DFT-r2SCAN gives MgZrPd2Cu2Al2 (P-4m2) an elastic constant C11 of 193 GPa, an elastic constant C12 of 74.8 GPa, an elastic constant C13 of 115 GPa, an elastic constant C33 of 164 GPa, an elastic constant C44 of 54.5 GPa and an elastic constant C66 of 23.8 GPa.
DFT-r2SCAN predicts that Mg2FeRh5B2 (P4/mbm) has an elastic constant C11 of 314 GPa, an elastic constant C12 of 142 GPa, an elastic constant C13 of 125 GPa, an elastic constant C33 of 392 GPa, an elastic constant C44 of 98.1 GPa and an elastic constant C66 of 96.5 GPa.
DFT-r2SCAN gives RbNbO(P2O7) (P2_1/c) an elastic constant C11 of 81.7 GPa, an elastic constant C12 of 10.1 GPa, an elastic constant C13 of 14.7 GPa, an elastic constant C22 of 78.5 GPa, an elastic constant C23 of 25.3 GPa and an elastic constant C33 of 52.9 GPa.
r²SCAN+rVV10 predicts that CsRbGeS3 (C2/m) has an elastic constant C44 of 6.0 GPa, an elastic constant C55 of 13.4 GPa, an elastic constant C66 of 4.1 GPa, an elastic constant C15 of 7.8 GPa, an elastic constant C25 of -0.5 GPa and an elastic constant C35 of -2.5 GPa.